DFT results

Q: What does r2SCAN meta-GGA give for V_O–Mg_Hf in HfZrO₄ (space group Pc) (O site, CN = 2 Hf + 2 Zr, ⟨d⟩ = 2.19 Å, M = 1 μB (q = -1) and 0 μB (q = -2), metastable geometry for q = -1) (remark: such values missed their lab check)?
A: The E_rel (q = -1, from the q = -2 geometry) is 0.86 eV, the Huang–Rhys factor in charge state -1, starting from the geometry of charge state -2 is 23, the effective phonon frequency ħΩ for charge state -1 in the -1/-2 configuration coordinate diagram is 30 meV, the E_rel (q = -2, from the q = -1 geometry) is 0.79 eV, the Huang–Rhys factor in charge state -2, starting from the geometry of charge state -1 is 21 and the effective phonon frequency ħΩ for charge state -2 in the -1/-2 configuration coordinate diagram is 29 meV.

Q: What does HSE06 on r²SCAN+rVV10 geometries give for a Pca2_1 ZrO₂ (101) slab in vacuum (8 cation layers) (c-axis polarization, per 37 Å² cell: 1 extra NH₂⁻ on the positive side, 1 extra H⁺ on the negative side) (remark: not checked against measurements; the bare film is only metastable; sensitive to the arrangement of H)?
A: The shift in bulk-based ionization potential from the bare-slab value (averaged over both surfaces) is -0.57 eV.